Computed values

Within rev-vdW-DF2, orthorhombic AgC4N3 (No. 46) (at 4 GPa) is found to have a longest distance from N to its first shell of neighbours of 1.170 Å and a change in volume of -13.11 %.

Within HSE, orthorhombic SbNO (No. 24) (-1.5% uniaxial strain along [001]) is found to have a longest distance from N to its first shell of neighbours of 1.917 Å and a mean transverse strain of 0.547 %.

Within r²SCAN, orthorhombic Ti2MoN3 (No. 71) (at 12 GPa) is found to have a longest distance from N to its first shell of neighbours of 2.177 Å and a change in volume of -3.494 %.

Within r²SCAN, Zr3AlN (Cmcm) (-0.8% biaxial strain in the (010) plane) is found to have a longest distance from N to its first shell of neighbours of 2.292 Å and a strain normal to the (010) plane of 0.674 %.

monoclinic HfZrN2 (No. 12) (+1% biaxial strain in the (001) plane) was studied in r²SCAN, where its longest distance from N to its first shell of neighbours equals 2.337 Å and its strain normal to the (001) plane equals -0.764 %.

Within r2SCAN+D3(BJ), triclinic C28H14Cl2N4 (No. 2) (+0.75% biaxial strain in the (001) plane) is found to have a longest distance from N to its first shell of neighbours of 1.323 Å and a strain normal to the (001) plane of -0.711 %.

orthorhombic In3B3N4P2 (No. 38) (at 5 GPa) was studied in r2SCAN+D3(BJ), where its longest distance from N to its first shell of neighbours equals 1.585 Å and its change in volume equals -10.30 %.

triclinic C4H4TlI3N2 (No. 2) (+1.5% uniaxial strain along [010]) was studied in r2SCAN+D3(BJ), where its longest distance from N to its first shell of neighbours equals 1.334 Å.

monoclinic C10H6Tl2F4N4 (No. 12) (at 4 GPa) was studied in r2SCAN+D3(BJ), where its longest distance from N to its first shell of neighbours equals 1.354 Å and its change in volume equals -15.64 %.

orthorhombic MgSiN2 (No. 33) was studied in HSE, where its longest distance from N to its first shell of neighbours equals 1.755 Å.

monoclinic C22H16N2 (No. 14) was studied in HSE06+D3, where its longest distance from N to its first shell of neighbours equals 1.339 Å.

Within rVV10, monoclinic C28H16N2 (No. 15) (at 4.5 GPa) is found to have a longest distance from N to its first shell of neighbours of 1.347 Å and a change in volume of -15.92 %.

orthorhombic Ta2W3N5 (No. 38) (-1% biaxial strain in the (001) plane) was studied in r²SCAN, where its longest distance from N to its first shell of neighbours equals 2.229 Å and its strain normal to the (001) plane equals 0.653 %.

Within r²SCAN, Nb7C2N5 (Immm) (-1% biaxial strain in the (010) plane) is found to have a longest distance from N to its first shell of neighbours of 2.244 Å and a strain normal to the (010) plane of 0.510 %.

Within HSE06+D3, C2N2 (Pbca) (-2% biaxial strain in the (001) plane) is found to have a longest distance from N to its first shell of neighbours of 1.153 Å.

orthorhombic N (No. 20) (at 1.5 GPa) was studied in HSE06+D3, where its longest distance from N to its first shell of neighbours equals 1.101 Å and its change in volume equals -17.96 %.